First-principles data

alluaudite-type Na2MnFe2(PO4)3 / r²SCAN+U / lead of the best altermagnetic order over the best other: -1.2 meV per magnetic atom
NaCaOsSiO6 (P21, no. 4) / HSE06 / volume: 10 Å³/atom